Simulation summary

FrAmS2 (R-3m) by HSE → theoretical bandgap energy 1.42 eV
Tl2AgVBr6 (P-1) by HSE → theoretical minimum direct band gap 2.34 eV, theoretical energy gap including spin-orbit interaction 2.24 eV
K3AgO2 (Ibam) by r²SCAN → ΔE(VB1–VB2) 0.00 eV
LaSnOTe2 (P4/nmm) by r2SCAN+rVV10 → ħω_p 3.62 eV, rms electron group velocity at EF 8.63 ×10⁵ m/s, bulk resistivity × electron mean free path 36.6 ×10⁻¹⁶ Ω m², minimum plasma frequency 0.22 eV, maximum Drude plasma frequency 4.43 eV, resistivity–mean free path product along the best axis 24.5 ×10⁻¹⁶ Ω m²